DFT results

| crystal | symmetry | theory | calculated band-gap energy (incl. SOC) [eV] |
|---|---|---|---|
| Cu$_{5}$Hg$_{2}$Ga$_{5}$Cl$_{24}$ | P2 | hybrid DFT (HSE06) | 1.77 |
| Li$_{4}$Re$_{4}$O$_{7}$SeF$_{16}$ | Pm | hybrid DFT (HSE06) | 2.20 |